Calculated properties

Crystal & Case & Functional & Remark & Upward displacement of the departing fragment at t = 13.3 fs [Å] & Upward displacement of the departing fragment at t = 26.8 fs [Å] & Upward displacement of the departing fragment at t = 41.8 fs [Å] & Upward displacement of the departing fragment at t = 64.3 fs [Å] & Upward displacement of the departing fragment at t = 94.3 fs [Å] & Upward displacement of the departing fragment at t = 130.3 fs [Å] \\
\hline
a-HfO$_2$ carrying 6.7 OH nm⁻², 5.0 nm⁻² of which were then replaced by F & recoil ejection of HfF from the surface, single trajectory, 17.33 eV kick to the whole HfF group along the outward normal (3 Hf-O and 2 Hf-F surface bonds, Hf 1.91 Å below the topmost atom), 1.19 nm² cell at 0 K, fragment taken as the kicked atoms with the ligands they carried, less any lost on the way & r2SCAN molecular dynamics & a learned potential made the glass & 0.54 & 1.03 & 1.50 & 2.02 & 2.51 & 3.00 \\